Computed values

Within PET-OMat-S (machine-learned potential), CrHfCN (R3m) (remark: not the ground state) is found to have a V/N of 10.6 Å³ per atom. Within r2SCAN+D3(BJ), C7H5N3S6 (P-1, #2) (remark: doubtful) is found to have an electron effective mass of 1.57 m₀. Ag2Ir5 (I4/mmm, #139) (cell parameters taken from Ag2Cu5) was studied in r2SCAN meta-GGA, where its near-Fermi-level density of states (DOS, window half-width ≈ 0.2 eV) equals 0.720 states/eV per atom. L12 Ni3Pt (Pm-3m) was studied in r2SCAN meta-GGA, where its bulk elastic modulus equals 226 GPa. Within rev-vdW-DF2, IBr3 (P-1, #2) (pressurized to 1 GPa) is found to have a directional harmonic mean hole mass ⟨1/m_h*⟩⁻¹ of 1.801 m₀. cubic LaMn7O12 (pressurized to 4 GPa) was studied in DFT (PBEsol), where its V/N equals 9.9 Å³ per atom. Within mBEEF, Ti7Co (Pm-3, #200) is found to have a theoretical band-gap energy of 0.00 eV. AgBC4PN3 (R3m, #160) (+2.4% uniaxial deformation along [11-20]) was studied in PBE0-1/3, where its theoretical direct gap E_g,dir equals 6.585 eV. VWMoMn (P42/mmc, #131) was studied in r2SCAN meta-GGA, where its near-Fermi-level density of states (DOS, window half-width ≈ 0.2 eV) equals 0.368 states/eV per atom. Within HSE06 hybrid DFT, LaInOSe2 (P4/nmm, #129) is found to have a theoretical band-gap energy of 1.81 eV. Within r2SCAN meta-GGA, LiMn3O6 (C2/m, #12) is found to have a formation energy per atom of -2.09 eV atom⁻¹. 1T-NbTe2 was studied in rev-vdW-DF2, where its near-Fermi-level density of states (DOS, window half-width ≈ 0.2 eV) equals 0.684 states/eV per atom, its Fermi velocity averaged over the Fermi surface equals 4.315 10⁵ m/s and its E − E(C2/m) equals 38.72 meV atom⁻¹.